First-principles data

compound & space group & case & functional & E$_{strain}$ [meV/atom] & uniaxial tensile stress (negative in compression) [GPa] \\
\hline
ordered Mg$_{0.75}$Zn$_{0.25}$O & No. 187 & under uniaxial strain of +3% in the [11-20] direction & r²SCAN & 2.886 & 2.764 \\
gamma-GaSe & - & +2.4% uniaxial deformation along [1-100], cell otherwise fixed & MACE-MPA-0+D3(BJ) (machine-learned potential) & 3.808 & 2.022 \\